Computed values

MgGa2Te3Se (P1)
functional: r²SCAN+rVV10 and r²SCAN
remark: signs depend on the cell's orientation
e21 component of the piezoelectric stress tensor: -0.03 C/m2
e22 component of the piezoelectric stress tensor: 0.04 C/m2
e23 component of the piezoelectric stress tensor: 0.01 C/m2
e24 component of the piezoelectric stress tensor: 0.00 C/m2
e25 component of the piezoelectric stress tensor: -0.08 C/m2
e26 component of the piezoelectric stress tensor: 0.00 C/m2